Computed values

Crystal, Method, Minimum interfacial distance [Å], Potential step due to the interface dipole [eV]
"Tm (0001) on trigonal Pr2O3 (0001), coincidence cell 2", r2SCAN+rVV10, 2.14, 1.43